First-principles data

We ran DFT (LDA) on wurtzite ZnO with 8.33% Be on the cation sublattice ((0001) film at +3% biaxial strain, one quasi-random Zn44Be4O48 cell) (remark: the same calculation in r2SCAN+rVV10 missed its lab check) and found that its optical permittivity perpendicular to c is 4.75 and its optical permittivity along c is 4.74.